First-principles data

AgMo(SO4)2 (C2/m)
functional: r2SCAN+U
average molybdenum spin moment with its induced spin polarisation included: 3 Bohr magnetons

CoLiO7P2 (#4)
functional: r2SCAN+U
average cobalt spin moment with its induced spin polarisation included: 4 Bohr magnetons

Cl7CsTi2 (#13)
functional: r2SCAN+U+rVV10
average titanium spin moment with its induced spin polarisation included: 1 Bohr magnetons

Cl4CsCuTl (#11)
functional: r2SCAN+U+rVV10
average copper spin moment with its induced spin polarisation included: 1 Bohr magnetons